* Nb<sub>2</sub>Ta<sub>3</sub>C<sub>5</sub> in R3m: PET-OMAD-S (machine-learned potential) C11 258.6 GPa, C12 364.3 GPa, C13 66.76 GPa, C33 188.6 GPa, C44 81.84 GPa
* Ti<sub>3</sub>InN<sub>4</sub> in Pm-3m: DFT (PBE) (remark: doubtful) C11 425.6 GPa
* Al<sub>2</sub>InGaO<sub>6</sub> in P-6m2: MACE-MPA-0 (machine-learned potential) C11 245.6 GPa, C12 256.0 GPa, C13 81.00 GPa, C33 260.8 GPa, C44 79.21 GPa
* HfSi4C5 in P3m1: PET-OMat-S (machine-learned potential) C11 331.4 GPa, C12 138.2 GPa, C13 71.42 GPa, C33 439.1 GPa, C44 -689.3 GPa
* LaScO3 in P3m1: DFT (PBE) (remark: doubtful: the cell is unstable against strain in DFT) C11 187.1 GPa, C12 136.9 GPa, C13 69.01 GPa, C33 123.9 GPa, C44 60.91 GPa
* K<sub>2</sub>CaH<sub>2</sub>Br<sub>2</sub> in P4/mmm: SevenNet-0+D3(BJ) (machine-learned potential) C11 41.21 GPa, C12 17.68 GPa, C13 -0.12 GPa, C33 23.63 GPa, C44 -2.49 GPa
* Au<sub>2</sub>Ga in P6<sub>3</sub>/mmc: MACE-MPA-0 (machine-learned potential) C11 105.1 GPa, C12 117.9 GPa, C13 93.95 GPa, C33 121.6 GPa, C44 -1.58 GPa
* Ag<sub>3</sub>Ni<sub>3</sub>Sn<sub>2</sub> in R3m: PET-OMat-S (machine-learned potential) C11 152.9 GPa, C12 105.7 GPa, C13 71.86 GPa, C33 173.7 GPa, C44 -1.40 GPa